rock salt magnesium oxide, Mg-site Fe, charge -1, spin 3/2, about D2h symmetry, nucleus: Mg with 6 O at 2.01 to 2.11 Å, 4.23 Å from the atom with the most spin, mean of 2 alike; DD-PBE0 on HSE06 geometries; quadrupole coupling eQVzz/h of ²⁵Mg -4.80 MHz; net spin on the atom (in its Voronoi cell) 0.002 electrons